Crystal  System  Theory  Remark  Quadrupole coupling C_Q of ¹⁷O [MHz]  Field-gradient asymmetry η
reduced-density amorphous InGaZnO4 (ρ = 5.53 g cm⁻³)  O atom (of a hydroxyl; neighbours In at 2.26 Å (which has 6 O), In at 2.30 Å (6 O), In at 2.46 Å (6 O); H at 0.970 Å; 0.97 Å from the defect) at interstitial H (charge -1; as a hydroxyl; nearest metals In at 2.5 Å, In at 2.7 Å, Zn at 2.7 Å, In at 2.7 Å and In at 2.9 Å)  HSE06 on r2SCAN geometries  such values missed their lab check; a learned potential made the glass; metals trap two of the electrons, and in HSE06 such forms are almost never as stable as charge +1; includes a lasting rearrangement of the glass; the sign means little, as η is near 1  -6.01  0.92